r2SCAN+rVV10 predicts that AgGaTe$_{2}$ [I$\bar{4}$2d] has a crystal density of 5.96 g/cm³, a decomposition energy ΔE$_{d}$ (compound minus competing phases) of -25 meV/atom and a cohesive energy of 3.10 eV/atom. Measurements on AgGaTe2 (I-42d) find a density of 6.05 g/cm³ (chalcopyrite, X-ray) and a cohesive energy of 2.81 eV per atom (heat of atomization).

DFT (r2SCAN) predicts that VFe$_{6}$Ge [P4/mmm] has a crystal density of 8.06 g/cm³, a decomposition energy ΔE$_{d}$ (compound minus competing phases) of 29 meV/atom, a cohesive energy of 4.65 eV/atom and a DOS at the Fermi level of 0.39 per eV per atom.